{"compound": "monoclinic Ta3WC4", "space_group": "C2/m", "system": "+3% biaxial strain in the (001) plane", "method": "PBE", "maximum distance from C to its first-shell neighbors [angstrom]": 2.294, "strain perpendicular to the (001) plane [%]": -1.779}
{"compound": "monoclinic TaNb3C2N2", "space_group": "Cm", "system": "+1% uniaxial strain along [010]", "method": "LDA", "maximum distance from C to its first-shell neighbors [angstrom]": 2.158, "mean ε_trans [%]": -0.403}
{"compound": "monoclinic GeC3O8", "space_group": "C2", "system": "+1% uniaxial strain along [100]", "method": "r²SCAN", "maximum distance from C to its first-shell neighbors [angstrom]": 1.468, "mean ε_trans [%]": -0.246}
{"compound": "monoclinic GeSi6C", "space_group": "Pm", "system": "+1% biaxial strain in the (010) plane", "method": "PBEsol", "maximum distance from C to its first-shell neighbors [angstrom]": 2.119, "strain perpendicular to the (010) plane [%]": -0.696}
{"compound": "monoclinic Sn3Si4C5Ge2", "space_group": "Cm", "system": "-2.4% biaxial strain in the (001) plane", "method": "PBEsol", "maximum distance from C to its first-shell neighbors [angstrom]": 2.363, "strain perpendicular to the (001) plane [%]": 1.456}
{"compound": "ZrTa3WC5", "space_group": "Cm", "system": "-0.75% biaxial strain in the (010) plane", "method": "PBEsol", "maximum distance from C to its first-shell neighbors [angstrom]": 2.279, "strain perpendicular to the (010) plane [%]": 0.495}
{"compound": "orthorhombic SiCO4", "space_group": "C222_1", "system": "at 10 GPa", "method": "PBE", "maximum distance from C to its first-shell neighbors [angstrom]": 1.385, "ΔV/V [%]": -12.75}
{"compound": "orthorhombic Zr2TiNbC2Si2", "space_group": "Pmm2", "method": "r²SCAN", "maximum distance from C to its first-shell neighbors [angstrom]": 2.410}
{"compound": "orthorhombic Ta7TiC8", "space_group": "Pmmm", "system": "+0.8% biaxial strain in the (001) plane", "method": "PBE", "maximum distance from C to its first-shell neighbors [angstrom]": 2.253, "strain perpendicular to the (001) plane [%]": -0.436}
{"compound": "orthorhombic Ti5Mo2C3N4", "space_group": "Imm2", "system": "-3% biaxial strain in the (100) plane", "method": "PBEsol", "maximum distance from C to its first-shell neighbors [angstrom]": 2.183, "strain perpendicular to the (100) plane [%]": 2.012}
{"compound": "orthorhombic Ta2VC3", "space_group": "Immm", "system": "-2.4% biaxial strain in the (100) plane", "method": "PBEsol", "maximum distance from C to its first-shell neighbors [angstrom]": 2.203, "strain perpendicular to the (100) plane [%]": 1.546}
{"compound": "orthorhombic Hf4CN2", "space_group": "Cmme", "system": "-1.6% biaxial strain in the (001) plane", "method": "PBEsol", "maximum distance from C to its first-shell neighbors [angstrom]": 2.252, "strain perpendicular to the (001) plane [%]": 1.312}
{"compound": "orthorhombic Li4C2PN3", "space_group": "Amm2", "method": "PBEsol", "maximum distance from C to its first-shell neighbors [angstrom]": 1.244}
{"compound": "YRe2SiC", "space_group": "Cmcm", "method": "PBEsol", "maximum distance from C to its first-shell neighbors [angstrom]": 1.931}
{"compound": "monoclinic Al8C3Si3", "space_group": "Cm", "system": "-2% biaxial strain in the (001) plane", "method": "PBE", "maximum distance from C to its first-shell neighbors [angstrom]": 2.176, "strain perpendicular to the (001) plane [%]": 1.246}
{"compound": "monoclinic Y2C2N4O", "space_group": "C2/c", "system": "+0.5% biaxial strain in the (001) plane", "method": "PBE", "maximum distance from C to its first-shell neighbors [angstrom]": 1.240, "strain perpendicular to the (001) plane [%]": -0.350}
{"compound": "Nb2CSi", "space_group": "Pmmn", "system": "at 16 GPa", "method": "r²SCAN", "maximum distance from C to its first-shell neighbors [angstrom]": 2.343, "ΔV/V [%]": -7.032}
{"compound": "orthorhombic ordered Hf0.75Ti0.25C", "space_group": "Pmmm", "system": "+1% biaxial strain in the (001) plane", "method": "PBEsol", "maximum distance from C to its first-shell neighbors [angstrom]": 2.313, "strain perpendicular to the (001) plane [%]": -0.495}
{"compound": "orthorhombic Nb4CN3", "space_group": "Imm2", "system": "+3.6% uniaxial strain along [010]", "method": "PBEsol", "maximum distance from C to its first-shell neighbors [angstrom]": 2.244, "mean ε_trans [%]": -0.578}
{"compound": "monoclinic SrC2N2Se2", "space_group": "C2/c", "system": "-2.4% uniaxial strain along [001]", "method": "PBEsol", "maximum distance from C to its first-shell neighbors [angstrom]": 1.188, "mean ε_trans [%]": 0.525}
{"compound": "Sn2CO6", "space_group": "C222", "method": "PBE", "maximum distance from C to its first-shell neighbors [angstrom]": 1.396}
{"compound": "Ti8CN3", "space_group": "C222", "system": "at 4 GPa", "method": "PBEsol", "maximum distance from C to its first-shell neighbors [angstrom]": 2.066, "ΔV/V [%]": -2.036}
{"compound": "orthorhombic Ti4CN3", "space_group": "Cmmm", "method": "PBE", "maximum distance from C to its first-shell neighbors [angstrom]": 2.125}
{"compound": "orthorhombic TaNb2WC4", "space_group": "Pmm2", "system": "+3% biaxial strain in the (001) plane", "method": "PBEsol", "maximum distance from C to its first-shell neighbors [angstrom]": 2.293, "strain perpendicular to the (001) plane [%]": -1.844}